First-principles data

Crystal & Space group & System & experiment & Theory & Remark & Result \\
\hline
layered hexagonal AlN & - & (0001) surface plane, 18.8 Å thin film & AlN (P63mc): ionisation energy = 9.5 eV (air-exposed epitaxial film, unchanged after sputter and anneal, synchrotron ARUPS) & LDA & - & ionization potential 5.40 eV \\
BaTeO3 & P2_1/m & (001) surface plane, 6.8 Å thin film & - & r²SCAN & - & ionization potential 5.34 eV \\
CuSe2 & Pnnm & (100) surface plane, 9.9 Å thin film & - & PBEsol & - & surface energy 0.55 J/m2 \\
Ga2Al2As3P & Pm & Fe atom occupying a Ga lattice site (next to 2 As and 2 P), 1 out of 8 & - & PET-OMat-S (machine-learned potential) & - & substitution energy 1.73 eV \\
CaMgO2 & P4/mmm & - & - & TPSS & - & calculated band gap 3.24 eV \\
TaSnSe4 & P2/m & sheet, 1 layer & - & PBE+D3(BJ) & - & mean distance to the nearest neighbour 2.624 Å; height between the outermost atoms 3.143 Å; lattice constant a 3.643 Å; lattice constant b 6.736 Å \\
Ge8S2Se3Te3 & Pm & neutral vacant Ge site (site 5 of 8), 32-atom simulation cell & - & rVV10 & - & calculated gap between filled and empty levels 0.000 eV \\
MgCd4S4Te & I-4m2 & - & - & PET-OMat-S+D3(BJ) (machine-learned potential) & without LO-TO splitting & highest zone-center phonon 347 cm-1 \\